DFT results

B1WC gives BaCaO4 (space group Cmme) (2 + 2 superlattice) a calculated E_gap of 3.82 eV. PBEsol predicts that wurtzite-derived Zn2PN3 has a directionally averaged hole effective mass (harmonic mean) of 0.835 m₀. AM05 predicts that RuInSn (space group P4/mbm) (1 + 1 superlattice) has a calculated E_gap of 0.00 eV. PBEsol+DMFT gives L12 MnNi3 (space group Pm-3m) a largest paramagnetic-state d-shell local moment at long times of 3.339 Bohr magnetons and a highest instantaneous on-site magnetic moment of the d electrons of 3.542 Bohr magnetons. PBEsol gives VCoSi2 (space group P4/nmm) a volume of 12.0 Å³ per atom. PBEsol+D3(BJ) predicts that Ba2H2O2BrCl (space group P3m1) (1 + 1 superlattice) has a volume of 21.3 Å³ per atom. PBEsol gives Sc3Ru2Fe (space group P4/mmm) a net spin moment of 0.24 μ_B/atom. LDA predicts that NbPd2Al (space group P6_3/mmc) has an electronic DOS in a window of about ±0.4 eV centered on the Fermi energy of 0.622 states/eV per atom. EV93 gives Al2SbAs (space group P-42_1m) (2 + 2 superlattice) a k (193 nm) of 2.437 and a long-wavelength index of refraction (isotropic average) of 3.061. rMS-RPBEl predicts that MnFe2Si (space group Fm-3m) (remark: doubtful: the average over energy may be far from the value at the Fermi level itself, and can even change the other way) has a spin polarisation in the vicinity of the Fermi level of 97.21 %. LDA gives ZrPdGa (space group P63/mmc) an electronic DOS in a window of about ±0.4 eV centered on the Fermi energy of 0.515 states/eV per atom. r²SCAN predicts that NaPoS2 (space group I4_1/amd) has a formation energy of -0.61 eV/atom. PBEsol predicts that HfTiTe3 (space group P2_1/m) has a formation energy of -0.77 eV/atom. WC gives Sn2MoWO8 (space group Imm2) (1 + 1 superlattice) (remark: doubtful: it includes the strain energy of another functional's geometry) a formation energy of -1.73 eV/atom. HSE06 predicts that Al2NbVO8 (space group Pmma) (2 + 2 superlattice) has a calculated density of 3.931 g cm⁻³, a mean NN distance of 1.744 Å, a lattice parameter along the a axis of 5.808 Å, a unit-cell parameter b of 5.795 Å, a c lattice constant of 8.178 Å and a mean bond length at the V site for 4-fold coordination of 1.706 Å. HSE06 gives In2SeS (space group P4/nmm) (2 + 2 superlattice) a calculated E_gap of 0.00 eV.